At the HSE06 level, Mg2CuAgSb2 [#115] (remark: doubtful: it includes the strain energy of another functional's geometry) shows an E_mix (ref. MgAgSb and MgCuSb, both F-43m) of 3.554 meV per atom.